DFT results

We ran DFT-HSE06 on the (100) surface of Rb4IrO4 in I4/m (8.2 Å film) (remark: not the ground state) and found that its computed bandgap energy is 1.14 eV.